Crystal  Space group  Functional  Result
calcium beryllium manganese oxide (Ca₂BeMnO₅)  Cmc2₁, #36  HSE06  calculated energy band gap 2.93 eV
Tl3CeBr6  P21/c  HSE06  maximum absolute local magnetic moment on Ce (atomic-sphere integration) 0.99 μ_B